(101) surface of α-cristobalite SiO2 with 4.9 F/nm², ligand transfer F* + CH3OH → OCH3* + HF, which hands OCH3 to a top Si atom (originally bonded to 3 O and 1 F), cell area 1.63 nm²; transition-state theory on RPBE//r²SCAN+rVV10 (remark: r2SCAN+rVV10 missed its lab check on barriers); log10 of the rate of passing over the activation barrier in s⁻¹ per available site, gas reactant at 1 Torr, 150 °C: -15.9; log10 of the rate of passing over the activation barrier in s⁻¹ per available site, gas reactant at 1 Torr, 250 °C: -12.6; log10 of the rate of passing over the activation barrier in s⁻¹ per available site, gas reactant at 1 Torr, 350 °C: -10.4